{"formula": "the first transition state in the aqueous cleavage of the Si-O bond of Si(CH3)3-OSi(CH3)3 by OH⁻", "case": "3 further explicit waters, etchant at 1 mol/L, associative path; at this point: Si-O forms", "xc": "B3LYP-D4/C-PCM", "Si-O bond distance (bond to the leaving group) [Å]": 1.763, "magnitude of the imaginary wavenumber [cm-1]": 113, "bond-forming Si–O distance [Å]": 2.340, "bond angle between the attacking and departing groups [deg]": 177}
{"formula": "first transition state in the aqueous cleavage of the Si-O bond of Si(OH)3-OSiH3 (a cluster model of SiO2) by water (helped by ethylenediamine)", "case": "3 further explicit waters, etchant at 1 mol/L, associative path; at this point: Si-O forms and 2 H transfers", "xc": "B3LYP-D4/C-PCM", "Si-O bond distance (bond to the leaving group) [Å]": 1.689, "magnitude of the imaginary wavenumber [cm-1]": 619, "bond-forming Si–O distance [Å]": 2.153, "bond angle between the attacking and departing groups [deg]": 178}
{"formula": "intermediate formed during Si–O scission of Si(OH)2F-OSi(OH)3 (SiO2 model cluster) by OH⁻ in water", "case": "3 further explicit waters, etchant at 1 mol/L, associative path; at this point: adduct", "xc": "B3LYP-D4/C-PCM", "Si-O bond distance (bond to the leaving group) [Å]": 1.717}
{"formula": "first transition state in the aqueous cleavage of the Si-O bond of Si(OH)3-OZr(OH)3 (a cluster model of a silicate of Zr) by acid hydrolysis with H3O⁺", "case": "3 further explicit waters, etchant at 1 mol/L, associative path; at this point: Si-O forms", "xc": "B3LYP-D4/C-PCM", "Si-O bond distance (bond to the leaving group) [Å]": 1.696, "magnitude of the imaginary wavenumber [cm-1]": 100, "bond-forming Si–O distance [Å]": 2.149, "bond angle between the attacking and departing groups [deg]": 82}
{"formula": "second transition state in the aqueous cleavage of the Si-O bond of Si(CH(CH3)2)(OH)2-OSiH3 (a cluster model of a low-k film or a silane's monolayer) by acid hydrolysis with H3O⁺", "case": "3 further explicit waters, etchant at 1 mol/L, associative path; at this point: Si-O breaks and H transfer", "xc": "B3LYP-D4/C-PCM", "Si-O bond distance (bond to the leaving group) [Å]": 2.121, "magnitude of the imaginary wavenumber [cm-1]": 496}
{"formula": "second intermediate in the aqueous cleavage of the Si-O bond of Si(OH)3-OSiH3 (a cluster model of SiO2) by HF with H3O⁺", "case": "3 further explicit waters, etchant at 1 mol/L, its parts already together, associative path; at this point: adduct", "xc": "B3LYP-D4/C-PCM", "Si-O bond distance (bond to the leaving group) [Å]": 1.942, "new Si–F bond length [Å]": 1.669, "angle between the newly formed bond and the leaving-group bond [deg]": 179}
{"formula": "first transition state in the aqueous cleavage of the Si-O bond of SiH2(OH)-OSiH3 (a cluster model of hydrogen silsesquioxane) by HF with H3O⁺", "case": "3 further explicit waters, etchant at 1 mol/L, its parts already together, associative path; at this point: Si-F forms and 3 H transfers", "xc": "B3LYP-D4/C-PCM", "Si-O bond distance (bond to the leaving group) [Å]": 1.665, "magnitude of the imaginary wavenumber [cm-1]": 210, "bond-forming Si–F distance [Å]": 2.217, "bond angle between the attacking and departing groups [deg]": 84}
{"formula": "intermediate in the aqueous cleavage of the Si-O bond of Si(OH)2F-OSi(OH)3 (a cluster model of SiO2) by water (helped by ethylenediamine)", "case": "3 further explicit waters, etchant at 1 mol/L, associative path; at this point: adduct", "xc": "B3LYP-D4/C-PCM", "Si-O bond distance (bond to the leaving group) [Å]": 1.726}
{"formula": "second intermediate in the aqueous cleavage of the Si-O bond of Si(OH)3-OGa(OH)2(H2O) (a cluster model of a silicate of Ga) by HF", "case": "3 further explicit waters, etchant at 1 mol/L, associative path; at this point: adduct", "xc": "B3LYP-D4/C-PCM", "Si-O bond distance (bond to the leaving group) [Å]": 1.807, "new Si–F bond length [Å]": 1.720, "angle between the newly formed bond and the leaving-group bond [deg]": 177}
{"formula": "intermediate that forms as H2SO4 cleaves the Si–O bond of an aqueous Si(OSiH3)3-OH cluster representing SiO2", "case": "3 further explicit waters, etchant at 1 mol/L, its parts already together, associative path; at this point: adduct", "xc": "B3LYP-D4/C-PCM", "Si-O bond distance (bond to the leaving group) [Å]": 2.038}
{"formula": "the third transition state in the aqueous cleavage of the Si-O bond of Si(OSiH3)(OH)F-OSiH3 (a cluster model of SiO2) by HF with H3O⁺", "case": "3 further explicit waters, etchant at 1 mol/L, its parts already together, associative path; at this point: Si-O breaks", "xc": "B3LYP-D4/C-PCM", "Si-O bond distance (bond to the leaving group) [Å]": 2.241, "magnitude of the imaginary wavenumber [cm-1]": 147}
{"formula": "third intermediate in the aqueous cleavage of the Si-O bond of SiF3-OAs(OH)2 (a cluster model of arsenic-doped oxide) by HF with H3O⁺", "case": "3 further explicit waters, etchant at 1 mol/L, its parts already together, associative path; at this point: adduct", "xc": "B3LYP-D4/C-PCM", "Si-O bond distance (bond to the leaving group) [Å]": 1.847}
{"formula": "second transition state for NH3-assisted hydrolysis of the Si–O bond in the SiO2 cluster model Si(OSiH3)2(OH)-OSiH3 in aqueous solution", "case": "3 further explicit waters, etchant at 1 mol/L, associative path; at this point: Si-O breaks", "xc": "B3LYP-D4/C-PCM", "Si-O bond distance (bond to the leaving group) [Å]": 2.363, "magnitude of the imaginary wavenumber [cm-1]": 174}
{"formula": "the first intermediate in the aqueous cleavage of the Si-O bond of Si(OSiH3)3-OH (a cluster model of SiO2) by F⁻ with NH4⁺", "case": "3 further explicit waters, etchant at 1 mol/L, its parts already together, associative path; at this point: adduct", "xc": "B3LYP-D4/C-PCM", "Si-O bond distance (bond to the leaving group) [Å]": 1.684, "new Si–F bond length [Å]": 1.756, "angle between the newly formed bond and the leaving-group bond [deg]": 87}
{"formula": "the transition state of the gas-phase silylation MoO2(acac)2 + Si2H6 → MoO2(SiH3)(acac) + SiH3OC(CH3)(CHC(CH3)(O))", "case": "singlet path; acac: acetylacetonate", "xc": "ωB97X-D3(BJ)", "r(Si–O) for the bond being formed [Å]": 2.20, "Mayer bond index for the forming Si-O bond": 0.39}
{"formula": "first intermediate in the aqueous cleavage of the Si-O bond of SiF2-O in the ring SiF2O(SiH2O)2 (a cluster model of strained SiO2) by HF2⁻", "case": "3 further explicit waters, etchant at 1 mol/L, associative path; at this point: adduct", "xc": "B3LYP-D4/C-PCM", "Si-O bond distance (bond to the leaving group) [Å]": 1.679}